According to GGA-PBEsol, Sn5GeN8 (Pm) (remark: doubtful: the gap is so narrow that the bands may be inverted) has a CBM effective mass of 0.11 mₑ.
According to DFT-LDA, monoclinic Na<sub>3</sub>BSeS<sub>2</sub> (C2/c) has a CBM effective mass of 1.11 mₑ.
At the GGA-PBE level, monoclinic Zn<sub>4</sub>Be<sub>2</sub>S<sub>3</sub>Se<sub>3</sub> (Cm) shows a CBM effective mass of 0.18 mₑ.
According to PBE+D3(BJ), Te2S (C2) (remark: doubtful) has a CBM effective mass of 0.20 mₑ.
According to GGA-PBE, monoclinic In<sub>7</sub>AlP<sub>6</sub>As<sub>2</sub> (C2) has a CBM effective mass of 0.04 mₑ.
At the r²SCAN level, cubic Sc<sub>2</sub>MgS<sub>4</sub> (Fd-3m) shows a CBM effective mass of 0.57 mₑ.
According to r²SCAN+D4, monoclinic Cu<sub>2</sub>AuAgLa<sub>4</sub>Se<sub>8</sub> (P2) has a CBM effective mass of 0.41 mₑ.
At the rev-vdW-DF2 level, a 2D sheet of rhombohedral ZrNCl (R-3m) (1-layer slab) shows a CBM effective mass of 0.58 mₑ.